At the r2SCAN+rVV10 with dielectric-dependent hybrid r2SCAN band edges level, tetragonal CuInS2(110) deposited on cubic GaP(110) shows a hole barrier from the film into the substrate of 0.09 eV.